Calculations on orthorhombic MnCoNi2 [Pmmm] ((001) biaxial strain, ε = -1.6%) with PW91 (remark: not the ground state) yield a net magnetization of 1.32 Bohr magnetons per atom.